According to DFT (r2SCAN), IrRe6W in P-6m2, no. 187 has a 58.4 nm reflectivity calculated with time-dependent DFT of 48.1 %, a 30.4 nm reflectivity calculated with time-dependent DFT of 0.41 %, an inverse absorption coefficient α⁻¹ at 58.4 nm from time-dependent density functional theory of 4.0 nm and an inverse absorption coefficient α⁻¹ at 30.4 nm from time-dependent density functional theory of 25.5 nm.
According to r²SCAN+U, NiO6SiTe in P312, no. 149 has a theoretical density of 5.69 g/cm^3 and a formation energy ΔEcp relative to the most competing phases of 73 meV/atom.
According to optB86b-vdW, IrSr3 in Cmcm, no. 63 has an enthalpy of formation of -0.19 eV atom⁻¹.
According to DFT (r2SCAN), Co2VSb in Fm-3m has a total magnetic moment per atom of 1.00 μB/atom.
At the r²SCAN's harmonic phonons, and in part a learned potential's expansion of a structure that it relaxed and DFT didn't level, Au2O4Sr in I4_1/a, no. 88 shows a zero-point renormalisation (ZPR) of the bandgap using r2SCAN phonons of -290 meV, an Eg(300 K) − Eg(static) with r2SCAN phonons of -412 meV and a ∂Eg/∂T around 300 K of -0.656 meV/K.
According to DFT (r2SCAN), Mg3As2I12 in P-3 has a calculated EP at the smallest direct gap of 0.39 eV.
At the DFT (r2SCAN) level, Nb3O6Zr(11-20) surface in P6_322, no. 182 shows a work function φ of 3.63 eV.
According to DFT (r2SCAN), Te4Tl2Zn3 in P-3m1, no. 164 has a cell volume per atom of 31.1 Å3/atom.